wurtzite-stannite Cu$_2$CdGeS$_4$, partner: Ag(111), face: (2 1 0) by r2SCAN+rVV10 -> interfacial adhesion work W$_{adh}$ with Ag(111) at the r²SCAN+rVV10 level 1.14 J/m²
Fm-3m Pt(111) on P-6m2 MoP(0001) by r2SCAN+rVV10 -> work per unit area to separate the interface into two free surfaces 5.34 J/m², shortest interatomic distance across the interface 2.53 angstrom, work function difference (Pt minus MoP) 1.61 eV
hexagonal Mg(0001) on top of trigonal Li$_2$CeN$_2$(0001) by r2SCAN+rVV10 -> shortest interatomic distance across the interface 2.16 angstrom, potential step due to the interface dipole 2.14 eV
rhombohedral Ba$_3$As$_2$O$_8$(0001) on top of palmierite-type Ba$_3$V$_2$O$_8$(0001) by r2SCAN+rVV10 -> work per unit area to separate the interface into two free surfaces 1.39 J/m², shortest interatomic distance across the interface 2.80 angstrom, potential step due to the interface dipole 0.0778 eV
tetragonal BaTiO$_3$(110)/SiO$_2$(100) (P4$_1$2$_1$2) junction by r2SCAN+rVV10 with HSE06 band edges -> valence band discontinuity ΔE$_v$ (positive if higher in BaTiO$_3$) 1.52 eV, conduction band discontinuity ΔE$_c$ (positive if higher in BaTiO$_3$) -2.75 eV
P63/mmc Zr(10-11) on Pm-3m SrZrO3(110) by r2SCAN+rVV10 -> shortest interatomic distance across the interface 2.15 angstrom, potential step due to the interface dipole 1.17 eV
tetragonal Ba$_3$In$_2$O$_6$(001) on top of cubic SnTe(100) by r2SCAN+rVV10 -> work per unit area to separate the interface into two free surfaces 0.565 J/m², shortest interatomic distance across the interface 2.19 angstrom, potential step due to the interface dipole -2.05 eV
c-BN(110) on top of orthorhombic MgTi$_2$O$_5$(001) by r2SCAN+rVV10 -> work per unit area to separate the interface into two free surfaces 1.85 J/m², shortest interatomic distance across the interface 1.48 angstrom, potential step due to the interface dipole 1.99 eV
P63mc GaN(10-10) on Pmn21 Cu2CdSiS4(110) by r2SCAN+rVV10 -> work per unit area to separate the interface into two free surfaces 0.862 J/m², shortest interatomic distance across the interface 1.95 angstrom, potential step due to the interface dipole -0.255 eV
tetragonal W$_2$B(001) on top of cubic SrPd$_2$(100) by r2SCAN+rVV10 -> work per unit area to separate the interface into two free surfaces 3.44 J/m², shortest interatomic distance across the interface 2.58 angstrom, work function difference (W$_2$B minus SrPd$_2$) 1.31 eV
Pt(111)/ZrO$_2$(001) (tetragonal zirconia structure) interface by r2SCAN+rVV10 with HSE06 band edges -> φ$_{Bn}$ 2.01 eV
CsCl-type PrHg(110) contact on cubic RbF(100) by r2SCAN+rVV10 with HSE06 band edges (remark: this method failed a lab check: a barrier's change between two metals on one substrate; 4f levels left out) -> φ$_{Bn}$ 0.367 eV, φ$_{Bp}$ 7.37 eV
scheelite-type HfGeO$_4$(001) on top of cubic CaO(100) by r2SCAN+rVV10 -> work per unit area to separate the interface into two free surfaces 0.972 J/m², shortest interatomic distance across the interface 2.38 angstrom, potential step due to the interface dipole 0.703 eV
Fm-3m Ag(100) on Fm-3m SrS(100), fit 2 by r2SCAN+rVV10 -> shortest interatomic distance across the interface 2.72 angstrom, potential step due to the interface dipole 1.64 eV
TiO$_2$(112) (I4$_1$/amd) on top of hexagonal GaN(11$\bar{2}$0) by r2SCAN+rVV10 -> work per unit area to separate the interface into two free surfaces 2.08 J/m², shortest interatomic distance across the interface 1.85 angstrom, potential step due to the interface dipole 0.838 eV
PtSi/Si(111) metal-semiconductor junction by r2SCAN -> areal energy density of the interface 0.818 J/m²
tetragonal Hf$_2$Si(001) on top of fcc Au(100) by r2SCAN+rVV10 -> work per unit area to separate the interface into two free surfaces 4.47 J/m², shortest interatomic distance across the interface 2.80 angstrom, work function difference (Hf$_2$Si minus Au) -0.813 eV
Pb(111)/HfO$_2$(101) (tetragonal zirconia structure) interface by r2SCAN+rVV10 -> interfacial distance 2.75 angstrom
1L-GeSe supported on Bi(0001) by r2SCAN+rVV10 -> unrelaxed W$_{sep}$ 0.385 J/m², interlayer distance 3.17 angstrom, WF of the contact 4.11 eV, vacuum level with the sheet relative to that without it 0.240 eV
Fm-3m ZrC(100) on Pmc21 AlInN2(010) [wurtzite (10-10)] by r2SCAN+rVV10 with HSE06 band edges (remark: this method failed a lab check: a barrier's change between two metals on one substrate) -> φ$_{Bn}$ 0.708 eV, φ$_{Bp}$ 1.81 eV
Pm-3n V3Sb(110) on F-43m AlAs(110) by r2SCAN+rVV10 (remark: this method failed a lab check: work of separation) -> work per unit area to separate the interface into two free surfaces 3.47 J/m²
Im-3m Cs(110) on P6/mmm Li3N(10-10) by r2SCAN+rVV10 -> shortest interatomic distance across the interface 3.81 angstrom, potential step due to the interface dipole 0.385 eV
cubic KCl(100)/tetragonal SnO$_2$(100) junction by r2SCAN+rVV10 with HSE06 band edges -> valence band discontinuity ΔE$_v$ (positive if higher in KCl) 0.283 eV, conduction band discontinuity ΔE$_c$ (positive if higher in KCl) 4.02 eV
P63/mmc Ti2AlC(0001) on Fm-3m TiN(100) by r2SCAN+rVV10 -> work per unit area to separate the interface into two free surfaces 3.05 J/m², shortest interatomic distance across the interface 2.12 angstrom, work function difference (Ti$_2$AlC minus TiN) 1.96 eV
rhombohedral MgCN$_2$(01$\bar{1}$2)/SiO$_2$(101) (P4$_1$2$_1$2) junction, lattice match 2 by r2SCAN+rVV10 with HSE06 band edges -> valence band discontinuity ΔE$_v$ (positive if higher in MgCN$_2$) 1.71 eV, conduction band discontinuity ΔE$_c$ (positive if higher in MgCN$_2$) -0.815 eV
Sc$_5$HfC$_4$ (C2/m, #12), partner: Mg(0001), face: (-1 1 2) by r2SCAN -> W$_{adh}$ with Mg(0001) (DFT, r²SCAN) 1.21 J/m², ratio of work of adhesion to work of cohesion for the interface with Mg(0001) (DFT-r2SCAN) 0.99, interface energy γ$_{int}$ with the (0001) face of magnesium from r²SCAN 0.71 J/m²
bcc Na(110) on top of vacancy-ordered double perovskite Cs$_2$ZrCl$_6$(110) by r2SCAN+rVV10 -> shortest interatomic distance across the interface 2.80 angstrom, potential step due to the interface dipole -0.706 eV
antifluorite Na$_2$O(111)/fluorite ThO$_2$(111) junction, lattice match 2 by r2SCAN+rVV10 with HSE06 band edges -> valence band discontinuity ΔE$_v$ (positive if higher in Na$_2$O) 2.33 eV, conduction band discontinuity ΔE$_c$ (positive if higher in Na$_2$O) -0.112 eV
tetragonal YB$_4$(100) on top of hexagonal Zr$_5$Ge$_3$(0001) by r2SCAN+rVV10 -> work per unit area to separate the interface into two free surfaces 4.00 J/m², shortest interatomic distance across the interface 2.43 angstrom, work function difference (YB$_4$ minus Zr$_5$Ge$_3$) 0.817 eV
cubic ZnS(111)A/trigonal La$_2$O$_3$(0001) junction by r2SCAN+rVV10 with HSE06 band edges -> valence band discontinuity ΔE$_v$ (positive if higher in ZnS) 1.41 eV, conduction band discontinuity ΔE$_c$ (positive if higher in ZnS) -0.465 eV
Rh(001)/La$_2$O$_3$(0001) (A-type sesquioxide structure) interface by r2SCAN+rVV10 with HSE06 band edges -> φ$_{Bn}$ 2.40 eV
monoclinic Zn$_3$Mo$_2$O$_9$(10$\bar{2}$)/monoclinic BiVO$_4$(010) junction by r2SCAN+rVV10 with HSE06 band edges -> valence band discontinuity ΔE$_v$ (positive if higher in Zn$_3$Mo$_2$O$_9$) 0.265 eV, conduction band discontinuity ΔE$_c$ (positive if higher in Zn$_3$Mo$_2$O$_9$) 1.53 eV